MgMnGe [P4/nmm]; r2SCAN; mean phonon frequency (Mg) 197 cm-1; mean phonon frequency (Mn) 185 cm-1; mean phonon frequency (Ge) 157 cm-1
monoclinic Ba2N3Ta [C2/c]; r2SCAN; mean phonon frequency (Ba) 94 cm-1; mean phonon frequency (Ta) 187 cm-1; mean phonon frequency (N) 431 cm-1
trigonal F9Ir2Pd [P321]; r2SCAN; mean phonon frequency (Pd) 126 cm-1; mean phonon frequency (Ir) 188 cm-1; mean phonon frequency (F) 320 cm-1
monoclinic CaLaO4 [Cm]; r2SCAN; mean phonon frequency 286 cm-1; Debye temperature of the mean phonon frequency 549 K; widest phonon gap 552 cm-1; zero point energy 53.2 meV/atom; isochoric specific heat at 298 K 0.517 J/(g K)
rhombohedral Gd3InO6 [R-3]; r2SCAN; mean phonon frequency (Gd) 144 cm-1; mean phonon frequency (In) 176 cm-1; mean phonon frequency (O) 388 cm-1
Ba10Bi4O3 [I4/mmm]; r2SCAN+rVV10; mean phonon frequency (Ba) 76 cm-1; mean phonon frequency (Bi) 61 cm-1; mean phonon frequency (O) 233 cm-1
monoclinic H2O8S2Zn [P2_1/c]; r2SCAN; mean phonon frequency (Zn) 161 cm-1; mean phonon frequency (H) 1618 cm-1; mean phonon frequency (S) 685 cm-1; mean phonon frequency (O) 513 cm-1
soddyite (U2SiO8·2H2O); r2SCAN; mean phonon frequency (U) 146 cm-1; mean phonon frequency (H) 1629 cm-1; mean phonon frequency (Si) 575 cm-1; mean phonon frequency (O) 430 cm-1
B2O3-II; r2SCAN; mean phonon frequency (B) 854 cm-1; mean phonon frequency (O) 640 cm-1
monoclinic CrNbO4 [C2/m]; r2SCAN+U; mean phonon frequency (Cr) 323 cm-1; mean phonon frequency (Nb) 270 cm-1; mean phonon frequency (O) 461 cm-1
tetragonal ordered Mg0.75Cd0.125Zn0.125O [P4/mmm]; r2SCAN; mean phonon frequency (Mg) 311 cm-1; mean phonon frequency (Cd) 176 cm-1; mean phonon frequency (Zn) 190 cm-1; mean phonon frequency (O) 408 cm-1
antifluorite Mg2Sn [Fm-3m]; r2SCAN; mean phonon frequency (Mg) 196 cm-1; mean phonon frequency (Sn) 108 cm-1
PdS2 [C2/m]; r2SCAN+rVV10; mean phonon frequency (Pd) 143 cm-1; mean phonon frequency (S) 274 cm-1
monoclinic Se6Sn5 [C2/m]; r2SCAN+rVV10; mean phonon frequency (Sn) 86 cm-1; mean phonon frequency (Se) 103 cm-1
triclinic BaBiLaNiO6 [P1]; r2SCAN+U; mean phonon frequency (Ba) 115 cm-1; mean phonon frequency (La) 118 cm-1; mean phonon frequency (Bi) 163 cm-1; mean phonon frequency (Ni) 205 cm-1; mean phonon frequency (O) 360 cm-1
beta-C2CuRb; r2SCAN; mean phonon frequency (Rb) 65 cm-1; mean phonon frequency (Cu) 165 cm-1; mean phonon frequency (C) 630 cm-1
vysotskite (PdS) [P42/m]; r2SCAN; mean phonon frequency (Pd) 153 cm-1; mean phonon frequency (S) 315 cm-1
CrVO4-type O4PTi; r2SCAN+U; mean phonon frequency (Ti) 281 cm-1; mean phonon frequency (P) 644 cm-1; mean phonon frequency (O) 527 cm-1
tetragonal Bi2HfNi4Sb2Zr2 [I-42m]; r2SCAN; mean phonon frequency (Hf) 123 cm-1; mean phonon frequency (Zr) 181 cm-1; mean phonon frequency (Ni) 196 cm-1; mean phonon frequency (Bi) 103 cm-1; mean phonon frequency (Sb) 146 cm-1
tetragonal Ag5O4PSe [P4/nmm]; r2SCAN; mean phonon frequency (Ag) 89 cm-1; mean phonon frequency (P) 602 cm-1; mean phonon frequency (O) 476 cm-1; mean phonon frequency (Se) 133 cm-1
rhombohedral PtSe2 [R-3m]; r2SCAN+rVV10; mean phonon frequency (Pt) 147 cm-1; mean phonon frequency (Se) 176 cm-1
trigonal Al2O9SnSr3 [P-3m1]; r2SCAN; mean phonon frequency 314 cm-1; Debye temperature of the mean phonon frequency 603 K; widest phonon gap 23 cm-1; zero point energy 58.5 meV/atom; isochoric specific heat at 298 K 0.521 J/(g K)
orthorhombic Al3Fe3Mn2 [Immm]; r2SCAN; mean phonon frequency (Mn) 201 cm-1; mean phonon frequency (Fe) 196 cm-1; mean phonon frequency (Al) 291 cm-1
triclinic AsO2 [P-1]; r2SCAN+rVV10; mean phonon frequency (As) 276 cm-1; mean phonon frequency (O) 479 cm-1
hexagonal GdInO3 [P6_3cm]; r2SCAN; mean phonon frequency (Gd) 136 cm-1; mean phonon frequency (In) 178 cm-1; mean phonon frequency (O) 405 cm-1
tetragonal AgErTe2 [P-42_1m]; r2SCAN+rVV10; mean phonon frequency (Ag) 70 cm-1; mean phonon frequency (Er) 91 cm-1; mean phonon frequency (Te) 107 cm-1
monoclinic Ba5Bi2O10 [Cc]; r2SCAN; mean phonon frequency (Ba) 95 cm-1; mean phonon frequency (Bi) 154 cm-1; mean phonon frequency (O) 335 cm-1
monoclinic N2STe2Y4 [C2/m]; r2SCAN; mean phonon frequency (Y) 162 cm-1; mean phonon frequency (N) 460 cm-1; mean phonon frequency (Te) 100 cm-1; mean phonon frequency (S) 224 cm-1
MnTe6O13 [R-3]; r2SCAN+U; mean phonon frequency (Mn) 188 cm-1; mean phonon frequency (Te) 174 cm-1; mean phonon frequency (O) 401 cm-1
orthorhombic AlBaLaO4 [P2_12_12_1]; r2SCAN; mean phonon frequency (Ba) 104 cm-1; mean phonon frequency (La) 135 cm-1; mean phonon frequency (Al) 489 cm-1; mean phonon frequency (O) 383 cm-1
orthorhombic NbPZr [Pnma]; r2SCAN; mean phonon frequency (Zr) 173 cm-1; mean phonon frequency (Nb) 208 cm-1; mean phonon frequency (P) 312 cm-1
orthorhombic RhS3Sb [Pnma]; r2SCAN; mean phonon frequency (Rh) 194 cm-1; mean phonon frequency (Sb) 108 cm-1; mean phonon frequency (S) 271 cm-1